Calculated properties

crystal & space group & system & method & remark & result \\
\hline
Mg2GeO4 & P-3m1, trigonal & - & SCAN & - & hole mass (harmonic mean over directions) 6.322 m_e \\
lead cadmium telluride (Pb4CdTe5) & C2/m, monoclinic & on the lattice of Pb4ZnTe5 & DFT-PBEsol & doubtful: the gap is so narrow that the bands may be crossed or inverted & computed band gap 0.1 eV \\
Rb2Cu2STe & Amm2, orthorhombic & -1.5% uniaxial strain along [010] & DD-RSH-CAM & - & computed smallest direct gap 3.468 eV \\
C8H4N2Se2 & P21/c, monoclinic & at 1 GPa & r2SCAN+D3(BJ) & - & volume 12 Å³ per atom \\